First-principles data

| formula | case | functional | remark | result |
|---|---|---|---|---|
| bare rutile TiO2(110) | ordered monolayer of the phosphonic acid C8H19O3P (R-PO(OH)2 → RPO3H* + H*, R = octyl, H* on a surface anion) | rev-vdW-DF2 | this kind of calculation missed its lab check; sensitive to the slab's thickness; at one density or more, not every molecule is bonded to the surface; at one density or more, protons moved, so the layer isn't quite the equation's product | energetically most favorable coverage on a per-molecule basis (out of 2.61, 3.49 and 5.23) 2.61 molecules/nm² |
| SiMe3(OMe) adsorbed on bare β-Mo2N(001) | molecular adsorption, coverage 0.69 nm⁻² | r2SCAN+rVV10 | this method missed its lab check; the surface is metastable, as it has a lower form | adsorbate binding energy E<sub>b</sub> (more negative = stronger binding) -1.29 eV |
| HfO<sub>2</sub> (Pbcn, SG 60) with tin at 37.5% of cation sites | relaxed lattice parameters and positions (zero stress), one Hf<sub>20</sub>Sn<sub>12</sub>O<sub>64</sub> SQS, no configurational averaging | PBEsol | not checked against measurements | shortest pseudocubic lattice parameter 4.870 Å; b<sub>pc</sub> (a<sub>pc</sub> ≤ b<sub>pc</sub> ≤ c<sub>pc</sub>) 5.203 Å; max(a<sub>pc</sub>, b<sub>pc</sub>, c<sub>pc</sub>) 5.715 Å |
| Cu in place of one Ir atom 2.2 Å below the stepped Ir(211) surface | - | r2SCAN+rVV10 on rescaled rev-vdW-DF2 geometries | the same calculation in rev-vdW-DF2 missed its lab check on pure metals | formation energy of substitutional Cu on the Ir site (referenced to the elemental solids) 0.02 eV; energy change on moving the impurity to this site from an equivalent site 4.6 Å below the surface -0.51 eV |
| hydroxylated (-111) face of monoclinic-phase HfO<sub>2</sub> bearing 2.3 terminal and 2.3 bridging OH groups per square nanometer | C atom (bonded to 3 H and N; one of 4 alike) of intact adsorbed SiMe2(NMe2)2, adsorbate coverage of 0.76 per nm² | r2SCAN ΔSCF on r2SCAN+rVV10 geometries | not checked against measurements | C 1s CLS (ref.: C bonded to 3 H and 1 N in BDMADMS gas) -0.52 eV; initial-state contribution to the C 1s core-level shift relative to C bonded to 3 H and N in gas-phase SiMe2(NMe2)2 0.72 eV; final-state screening contribution to the C 1s core-level shift vs C bound to 3 H and one N in gaseous bis(dimethylamino)dimethylsilane -1.24 eV |
| the aqueous cleavage of the Si-N bond of Si(NHSiH3)2F-NHSiH3 (a cluster model of silicon nitride) by HF | 3 further explicit waters, etchant at 1 mol/L, associative path | r2SCAN-D4/SMD//B3LYP-D4 | this method missed its lab check; the change with temperature is unreliable; ωB97M-V's Si-N barriers are far below those from measured etch rates | log10 of the Eyring rate constant per bond (s⁻¹) at 80 °C and 1 M etchant 5.2 |
| tetragonal (P42/nmc) Hf0.5Zr0.5O2 with Ce on 6.25% of the cation sites | clamped to the polar phase's (111) plane at 0% biaxial strain, in its own lowest orientation, one quasi-random Hf15Zr15Ce2O64 cell | r2SCAN+rVV10 | this method missed its lab check | total energy relative to the ferroelectric orthorhombic (Pca2_1) film 42.9 meV per formula unit |
| glassy InGaZnO<sub>4</sub> | H atom (neighbours Zn at 1.64 Å (which has 3 O), Ga at 1.68 Å (4 O); nearest O at 2.38 and 2.57 Å) at interstitial H (charge -1; as H on metal; nearest metals Zn at 1.7 Å, Ga at 1.7 Å, Ga at 3.1 Å, In at 3.4 Å and In at 3.4 Å) | HSE06 on r2SCAN geometries | such values missed their lab check, which had only other elements; a learned potential made the glass; usually not the lowest form at this charge; includes a lasting rearrangement of the glass | ²H quadrupolar coupling constant (C_Q) 0.081 MHz; η (EFG) 0.31 |
| wurtzite AlN with Mg on 16.7% of the cation sites and Ti on 16.7% of the cation sites | (0001) film at +1% biaxial strain, one quasi-random Al32Mg8Ti8N48 cell | LDA | not checked against measurements | static relative permittivity ε<sub>r</sub> normal to c at constant strain 9.90; static dielectric constant along c at fixed strain 12.99 |
| HNEt2 adsorbed on bare Mo(110) | molecular adsorption, coverage 0.89 nm⁻² | r2SCAN+rVV10 | - | adsorbate charge state from Bader charge analysis (net charge, electron gain negative) -0.01 e; ΔΦ -1.12 eV |
| aqueous cleavage of the Si-O bond of SiF2-O in the ring SiF2O(SiH2O) (a cluster model of strained SiO2) by water | neat H₂O, associative path, 3 added explicit H₂O | ωB97M-V/C-PCM//B3LYP-D4 | this method missed its lab check | ΔG<sub>RC</sub> relative to isolated reactants (T = 25 °C) 30.0 kJ/mol; Gibbs free energy of the first intermediate (adduct) relative to the separated reactants at 25 °C -25.0 kJ/mol; second-intermediate free energy referenced to the free reactants (adduct, 25 °C) -29.4 kJ/mol; product-complex free energy at 25 °C, referenced to the free reactants -109.5 kJ/mol |
| single F-for-O substitution in an amorphous oxide with cation composition In:Ga:Zn = 3:2:1 | O site, original bond lengths Ga–O 1.89 Å, Zn–O 1.94 Å, In–O 2.18 and 2.49 Å | HSE06 (relaxed in HSE06) | a learned potential made the glass; not checked against measurements; one site in one model | energy of reaction of ½F<sub>2</sub> with the oxygen vacancy of charge 0 to give a filled site of charge +1 (Fermi level at the bottom of the conduction band, negative if energetically favourable) -4.61 eV; energy of reaction of ½F<sub>2</sub> with the oxygen vacancy of charge +2 to give a filled site of charge +1 (Fermi level at the bottom of the conduction band, negative if energetically favourable) -4.75 eV |
| amorphous In-Ga-Zn oxide (In:Ga:Zn = 1:2:1) | O atom (bonded to 2 Ga and 1 Zn at 1.87 to 1.91 Å), defect-free, quenched sample 2 | r²SCAN | such values missed their lab check; a learned potential made the glass | ¹⁷O QCC (C_Q) 5.30 MHz; η (EFG) 0.72 |
| Hf<sub>2</sub>Si<sub>2</sub>O<sub>5</sub>N<sub>2</sub> with an amorphous structure | reaction Hf-N + HF → Hf-F + H-N of one molecule with one Hf-N bond, at one 2.33 Å bond picked for a low transition state, with the attacked Hf bonded to 3 N and 2 O, and the leaving N to 2 Si and 2 Hf at angles of 85°, 87° and 141° to the bond | r2SCAN+rVV10 | this method missed its lab check on reaction energies; a learned potential made the glass; other bonds change too; the search is unsure in glasses with a metal; the molecule falls apart with no barrier; the attacked bond doesn't fully break | Δ<sub>r</sub>G at 25 °C and gas partial pressures of 1 bar each -1.07 eV; Δ<sub>r</sub>G at 400 °C and gas partial pressures of 1 bar each -0.47 eV; Δ<sub>r</sub>G at 900 °C and gas partial pressures of 1 bar each 0.29 eV |
| 4H-SiC (P63mc) with Sb on 6.25% of the Si sites (3.0×10²¹ cm⁻³) | periodic array of neutral dopants, site beside 4 C (quasi-cubic), at the undoped r2SCAN lattice, site symmetry 3m, no spin-orbit coupling | HSE06 on r2SCAN geometries | not checked against measurements; another form is close in energy, and other methods may prefer it | Fermi level position above the conduction band edge of the undoped host in the rigid-band approximation (RBA) at the same electron count 0.547 eV; rigid-band density of states at the Fermi level of the undoped host at the same electron concentration 1.1e+22 per eV per cm³ |
| otherwise H-covered Si(001)-2×1, strained by −3.0% in its plane | reaction Cl* + H* → HCl(g) (recombinative desorption; both atoms leave one Si atom) with both atoms from the first of two neighbouring top atoms that aren't dimerised (SiH-Cl and SiH-H), 2.22 nm² cell | r2SCAN+rVV10 | this method missed its lab check on barriers | E<sub>act</sub> 2.58 eV; energy barrier of the reverse surface reaction, from adsorbed products 0.52 eV |